Computed values

Q: What does r2SCAN give for the (061) face of orthorhombic La2Cu2Pb (space group Cmmm)?
A: The surface energy is 0.9 J/m2.

Task: estimate the r2SCAN result for the (01-15) face of rhombohedral ScCuSb (space group R3m).
Answer: surface energy 1.2 J/m2

Task: estimate the r²SCAN+rVV10 result for the (331) face of zinc blende cadmium selenide (remark: may be polar).
Answer: surface energy 0.6 J/m2

Task: estimate the r2SCAN result for the (100) surface of orthorhombic MgGeN2 (space group Pna21).
Answer: surface energy 1.8 J/m2

Q: What does r2SCAN give for the (120) surface of Be3MoN4 (space group Pmn21)?
A: The surface energy is 1.1 J/m2.

Task: estimate the r2SCAN result for the (10-11) face of hexagonal LaNi2 (space group P63/mmc) (nonmagnetic calculation).
Answer: surface energy 1.0 J/m2

Task: estimate the r2SCAN result for the (-112) face of triclinic Bi8In3IrTa3SbO28 (space group P1) (remark: may be polar).
Answer: surface energy 0.9 J/m2

Task: estimate the LDA result for the (331) face of cubic Pd7In (space group Fm-3m).
Answer: surface energy 2.0 J/m2